DFT results

Compound & Space group & System & Method & γ_surf [J/m^2] \\
\hline
TlCuZn12S14 & P1 & (2-31) surface & r2SCAN meta-GGA & 0.53 \\